Computed values

When Al4AsP2Sb (space group Pmm2, orthorhombic) (at 1.5 GPa) is calculated with PBE+D3, the volume is 22.8 Å³/atom.

When hafnium titanate (space group I-4m2, tetragonal) is calculated with PET-OMAD-S (machine-learned potential), the volume is 12.6 Å³/atom.

We ran DFT-PBEsol on Al2AsGa4P5 (space group Cm, monoclinic) and found that its volume is 20.6 Å³/atom.

We ran DFT-r2SCAN on MoRu3 (space group P3m1, trigonal) (uniaxially strained by +2% along [0001]) and found that its volume is 14.2 Å³/atom.